Simulation summary

Formula	Case	Functional	Remark	Segregation energy from a substitutional site in bulk Si (negative if bound) [eV]
As substituting for Si at the Σ19 (331)[1-10] symmetric tilt grain boundary in diamond-cubic Si	substituting for Si 1.2 Å from the boundary plane, charge 0, one solute atom per 0.97 nm²	DFT-r2SCAN	not checked against measurements; a carrier is delocalized, so it depends on the cell's size	-0.14